Calculated properties

Compound; Symmetry; Method; Remark; Cu₂HgGeSe₃Te–Cu₂ZnGeSe₃Te mixing energy (Amm2 endmembers as reference) [meV/atom]
Cu4ZnHgGe2Se6Te2; Amm2; optB88-vdW; doubtful: it includes the strain energy of another functional's geometry; 10.05